Simulation summary

FeIr2Rh [I4/mmm], (100) surface, 7.6 Å film by r2SCAN meta-GGA -> net magnetic moment μ 0.98 Bohr magnetons per atom
Ag<sub>5</sub>Ca<sub>6</sub>Ir [Cmmm, orthorhombic] by r2SCAN meta-GGA -> atomic volume 23.9 Å³ per atom
Cu<sub>11</sub>YZn [P-1, triclinic], neutral Cu vacancy (V<sub>Cu</sub>) (next to 10 Cu), supercell size: 26 atoms, reference: pure elements by HSE06 hybrid DFT (remark: doubtful: it includes the strain energy of another functional's geometry) -> energy of formation 0.85 eV
Al<sub>2</sub>Ru [I4/mmm, tetragonal], (1 0 1)-oriented surface, thickness t = 14.6 Å by DFT-LDA (remark: doubtful: it includes the strain energy of another functional's geometry) -> surface energy γ 2.54 J m-2